Simulation summary

Crystal; Space group; Case; Theory; Remark; Result
hexagonal SnNi3; -; geometry optimized at the r²SCAN level; r2SCAN + Boltzmann transport with a constant relaxation time; "this method missed its lab check on Hall coefficients for a constant mean free path; the mean Hall coefficient's sign depends on the scattering that is assumed; so anisotropic that a polycrystal's value can lie far from the mean"; "ordinary RH at 295 K (H ∥ a, low-field limit, negative if electron-like) 0.082 ×10⁻¹⁰ m³/C; low-field ordinary Hall coefficient RH at 295 K for B ∥ c -1.52 ×10⁻¹⁰ m³/C; direction-averaged initial slope dρ_H/dB of the ordinary Hall resistivity at 295 K (negative if electron-like) -0.453 ×10⁻¹⁰ m³/C"
non-crystalline InGaZnO4 formed by cooling at 3 kelvin per picosecond; -; "O atom (bonded to 2 In and 1 Ga; 2.86 Å from the defect) at interstitial H (charge -1; as H on metal; nearest metals In at 1.8 Å, Ga at 2.7 Å, Zn at 2.9 Å, Ga at 2.9 Å and In at 2.9 Å)"; LAK on r2SCAN geometries; "such values missed their lab check; a learned potential made the glass; usually not the lowest form at this charge; includes a lasting rearrangement of the glass"; oxygen-17 quadrupolar coupling C_Q 4.76 MHz
tungsten disilicide; #139; substrate-free layer, 2.27 nm thick, parallel to the (110) plane, 10 atomic layers thick, [1-1-1] transport direction, T = 300 K; PBEsol on rescaled r2SCAN geometries; not checked against measurements; "ballistic conductance per unit width 9.25 G₀/nm; ballistic electrical conductance divided by cross-section area 0.316 ×10¹⁵ S/m²; ratio of ballistic conductance per cross-sectional area to that of the bulk 1.88; conductivity relative to bulk at the same constant relaxation time 0.983"
amorphous Al2O3 with 7.2 OH per nm²; -; "reaction O-H* + Ru(EtCp)2 → O-Ru(EtCp)* + EtCpH (Ru(EtCp)2 = bis(ethylcyclopentadienyl)ruthenium) at a full inhibitor layer of acetic acid (bound by AcOH + OH* → C2H3O2* + H2O; 5.4 per nm²), 1.11 nm² cell"; rev-vdW-DF2//r2SCAN+rVV10; "not checked against measurements; from a constrained structure, not a true saddle; one patch of a glass that a learned potential made; the reference layer relaxed to a lower form; the slab has a lower form"; "saddle-point energy relative to the isolated reactants 5.47 eV; change in transition-state energy due to the inhibitor (inhibited − uninhibited, most favorable site on each) 4.53 eV"